Simulation summary

1. intermetallic ScMnRh2 in Fm-3m: DFT-r2SCAN frequency of the lowest Γ-point optical mode (negative values denote imaginary frequencies) 167.6 cm^-1
2. barium copper oxide BaCu2O2 in I41/amd, Pb at the Cu position, substitution level 1/12: mBEEF (remark: doubtful) cell spin magnetic moment 0.335 Bohr magnetons, highest spin moment of any atom 0.080 Bohr magnetons
3. hafnium titanium vanadium oxide Hf2TiVO8 in Pmmm, neutral vanadium-on-Hf antisite (site 2 of 2), supercell of 36 atoms: r2SCAN+D3(BJ)-ATM theoretical largest eigenvalue gap in the neighborhood of the Fermi level 0.422 eV, theoretical HOMO-LUMO gap 0.000 eV
4. GeO6SrTe(11-20) surface in P312, d_slab = 7.6 Å: HSE12s theoretical lowest direct band-gap energy E_dir 3.775 eV